Calculated properties

Crystal	System	Theory	Remark	Log10 of the uptake rate on Mo(110) over that on SiO2 (150 °C)	Log10 of the uptake rate on Mo(110) over that on SiO2 (250 °C)	Log10 of the uptake rate on Mo(110) over that on SiO2 (350 °C)
clean Mo(110) vs. amorphous SiO₂ with 4.1 OH/nm²	initial uptake of Si(NCO)4 with no inhibitor, precursor partial pressure 10 Pa	transition-state theory on rev-vdW-DF2//r2SCAN+rVV10 (no better than guessing on published processes)	this method missed its lab check on sticking probabilities; first steps on ideal surfaces, not a film's selectivity; one patch of a glass that a learned potential made; the reference surface relaxed to a lower form; the slab has a lower form; this approach missed its lab check on selectivity; uptake on Mo(110) may be too high	11.0	10.4	10.0